First-principles data

Task: estimate the DFT-r2SCAN result for In2Ga4Al in Cmmm.
Answer: reflectance (450 nm) 92 %, reflectance (550 nm) 92 %, reflectance (633 nm) 93 % and reflectance (650 nm) 93 %

Task: estimate the DFT-r2SCAN result for Sc₃InCN in No. 164.
Answer: site moments (C) 0.13 μB